Formula  Symmetry  System  Method  Remark  Isotropic hyperfine coupling constant of ¹⁷⁷Hf [MHz]  ¹⁷⁷Hf anisotropic hyperfine parameter b (A∥ = a + 2b) [MHz]
monoclinic HfO2  P2_1/c, No. 14  F replacing O next to In replacing Hf (FO–InHf), charge +1, spin 1/2, on the O site with 3 Hf at a mean 2.08 Å, about C1 symmetry, nucleus: Hf with 7 O at 2.04 to 2.20 Å, 2.14 Å from the atom with the most spin  DFT-HSE06  the isotropic part lacks core polarization  -18.6  -0.75